First-principles data

[transition-state theory on optB88-vdW//r2SCAN+rVV10] clean (110) surface of molybdenum, reaction [C4H9S]* + Ru(tmm)(CO)3 → [C4H9S]Ru(tmm)(CO)2* + CO (Ru(tmm)(CO)3 = tricarbonyl(trimethylenemethane)ruthenium) at a full inhibitor layer of butanethiol (bound by BuSH → C4H9S* + ½ H2; 5.9 per nm²), less one molecule per cell,, 1.54 nm² slab cell, gas phase at 10 Pa (remark: not checked against measurements; from a constrained structure, not a true saddle; the top may be a constrained point on the way into the layer; with estimated vibrations): log10 of the forward rate constant from the adsorbed state (s⁻¹) at 250 °C = -3.9
[transition-state theory on optB88-vdW//r2SCAN+rVV10] a-HfO2 slab with 6.7 surface OH per nm², reaction HfCl4 → HfCl3* + Cl* at a full inhibitor layer of hexanethiol (bound by HexSH + OH* → C6H13S* + H2O; 4.2 per nm²), less one molecule per cell,, 1.19 nm² slab cell, gas phase at 10 Pa (remark: not checked against measurements; an unconfirmed saddle; one patch of a glass that a learned potential made; with estimated vibrations): log10 of the forward rate constant from the adsorbed state (s⁻¹) at 250 °C = 3.0
[transition-state theory on rev-vdW-DF2//r2SCAN+rVV10] clean (0001) surface of ruthenium, reaction Ti(NMe2)4 → C8H23N4Ti* + H* (by C-H scission; Ti(NMe2)4 = tetrakis(dimethylamido)titanium) at a full inhibitor layer of acetylacetone (enol) (bound by Hacac → C5H7O2* + ½ H2; 2.5 per nm²), less one molecule per cell,, 1.57 nm² slab cell, gas phase at 10 Pa (remark: not checked against measurements; with estimated vibrations): log10 of the forward rate constant from the adsorbed state (s⁻¹) at 250 °C = 5.3
[transition-state theory on optB88-vdW//r2SCAN+rVV10] a-Al2O3 slab with 7.2 surface OH per nm², reaction MoCl5 → MoCl4* + Cl* at a full inhibitor layer of benzenethiol (bound by PhSH + OH* → C6H5S* + H2O; 2.7 per nm²), less one molecule per cell,, 1.11 nm² slab cell, gas phase at 10 Pa (remark: not checked against measurements; one patch of a glass that a learned potential made; the slab has a lower form; with estimated vibrations): log10 of the forward rate constant from the adsorbed state (s⁻¹) at 400 °C = 6.5
[transition-state theory on optB88-vdW//r2SCAN+rVV10] a-SiO2 slab with 4.1 surface OH per nm², reaction WF6 → WF5* + F* at a full inhibitor layer of acetic acid (bound by AcOH + OH* → C2H3O2* + H2O; 3.4 per nm²), 1.45 nm² slab cell, gas phase at 10 Pa (remark: not checked against measurements; one patch of a glass that a learned potential made; the slab has a lower form; with estimated vibrations): log10 of the forward rate constant from the adsorbed state (s⁻¹) at 400 °C = 2.5
[transition-state theory on rev-vdW-DF2//r2SCAN+rVV10] a-Si3N4 with 4.3 NH2/nm² and 4.3 NH/nm², reaction N-H* + Ru(cymene)(chd) → N-Ru(cymene)(chd·H)* (Ru(cymene)(chd) = (1,3-cyclohexadiene)(p-cymene)ruthenium) at a full inhibitor layer of acetylacetone (enol) (bound by Hacac + NH2* → C5H7O2* + NH3; 3.4 per nm²), 1.16 nm² slab cell, gas phase at 10 Pa (remark: not checked against measurements; from a constrained structure, not a true saddle; its edge-sharing tetrahedra may be unusually reactive; one patch of a glass that a learned potential made; the slab has a lower form; with estimated vibrations): log10 of the forward rate constant from the adsorbed state (s⁻¹) at 250 °C = -44.0
[transition-state theory on optB88-vdW//r2SCAN+rVV10] clean (110) surface of tungsten, reaction [C4H12NSi]* + HfCp(NMe2)3 → NMe2* + [C4H12NSi]Hf(C5H5)(NMe2)2* (HfCp(NMe2)3 = (cyclopentadienyl)tris(dimethylamido)hafnium) at a full inhibitor layer of bis(dimethylamino)dimethylsilane (bound by SiMe2(NMe2)2 → SiC4H12N* + C2H6N*; 1.3 per nm²), 1.48 nm² slab cell, gas phase at 10 Pa (remark: not checked against measurements; from a constrained structure, not a true saddle; with estimated vibrations): log10 of the forward rate constant from the adsorbed state (s⁻¹) at 250 °C = -30.0
[transition-state theory on rev-vdW-DF2//r2SCAN+rVV10] clean TiN(100), reaction [C5H4N]* + Ru(chd)(CO)3 → [C5H4N]Ru(chd)(CO)2* + CO (Ru(chd)(CO)3 = tricarbonyl(1,3-cyclohexadiene)ruthenium) at a full inhibitor layer of pyridine (bound by pyridine → C5H4N* + ½ H2; 4.5 per nm²), 1.78 nm² slab cell, gas phase at 10 Pa (remark: not checked against measurements; from a constrained structure, not a true saddle; its electronic state is in doubt; with estimated vibrations): log10 of the forward rate constant from the adsorbed state (s⁻¹) at 250 °C = -51.3
[transition-state theory on HSE06-D3(BJ)//r2SCAN+rVV10] AlN(0001), with NH2 on three in four of the top Al atoms and NH3 on the rest, reaction N-H* + Mo(MeCp)(CO)2(NO) → N-Mo(CO)2(NO)* + MeCpH (Mo(MeCp)(CO)2(NO) = dicarbonyl(methylcyclopentadienyl)(nitrosyl)molybdenum), 1.00 nm² cell, gas at 10 Pa (remark: r2SCAN+rVV10 missed its lab check on sticking probabilities; a higher saddle may lie on the way; the polar slab has an unscreened field; with estimated vibrations): log10 of the forward rate constant from the adsorbed state (s⁻¹) at 250 °C = -15.1
[transition-state theory on HSE06-D3(BJ)//r2SCAN+rVV10] amorphous WO3 with 4.1 × 10¹⁴ OH/cm² (model of W native oxide), reaction MoCl5 → MoCl4* + Cl* at a full inhibitor layer of butanethiol (bound by BuSH + OH* → C4H9S* + H2O; 4.1 per nm²), less one molecule per cell,, 1.46 nm² slab cell, gas phase at 10 Pa (remark: not checked against measurements; from a constrained structure, not a true saddle; one patch of a glass that a learned potential made; with estimated vibrations): log10 of the forward rate constant from the adsorbed state (s⁻¹) at 400 °C = 2.2
[transition-state theory on rev-vdW-DF2//r2SCAN+rVV10] wurtzite CoO(0001) with 5.7 bridging OH per nm² (a model of native cobalt oxide), reaction RuCp2 → Ru(C5H5)* + C5H5* (RuCp2 = bis(cyclopentadienyl)ruthenium), 1.40 nm² slab cell, gas phase at 10 Pa (remark: this method missed its lab check on sticking probabilities; a lower path may exist; the saddle covers only part of the step; this method nearly closes the oxide's gap; with estimated vibrations): log10 of the forward rate constant from the adsorbed state (s⁻¹) at 250 °C = -8.1
[transition-state theory on optB88-vdW//r2SCAN+rVV10] clean (111) surface of copper, reaction [C4H10O3P]* + Ru(dmbd)(CO)3 → [C4H10O3P]Ru(dmbd)(CO)2* + CO (Ru(dmbd)(CO)3 = tricarbonyl(2,3-dimethylbutadiene)ruthenium) at a full inhibitor layer of butylphosphonic acid (bound by BuPO3H2 → PC4H10O3* + ½ H2; 5.4 per nm²), less one molecule per cell,, 1.48 nm² slab cell, gas phase at 10 Pa (remark: not checked against measurements; from a constrained structure, not a true saddle; the reference layer relaxed to a lower form; with estimated vibrations): log10 of the forward rate constant from the adsorbed state (s⁻¹) at 250 °C = -20.8